Task: estimate the optB88-vdW//r2SCAN+rVV10 result for MoO2Cl2 adsorbed on a full inhibitor layer of butylphosphonic acid (bound by BuPO3H2 + OH* → PC4H10O3* + H2O; 3.4 per nm²) on a-SiO₂ (4.1 OH/nm²) (1.45 nm² of surface per supercell) (remark: not checked against measurements; includes a rearrangement of the surface; one patch of a glass that a learned potential made; the slab has a lower form).
Answer: molecular adsorption energy (negative if bound) -0.88 eV

Task: estimate the DD-PBE0 result for an O-O dimer formed by self-trapped holes (peroxide, defect charge +2) in a-InGaZnO₄ at a reduced mass density of 4.75 g/cm³ (in a few-Å radius around an O site at the VB edge, original nearest neighbors Zn 1.85 Å, Zn 1.91 Å, In 2.08 Å) (remark: a learned potential made the glass; not checked against measurements, and a related check on crystals missed; a single hole may be bound too weakly; one site in one model; includes a lasting rearrangement of the glass).
Answer: effective correlation energy U -0.21 eV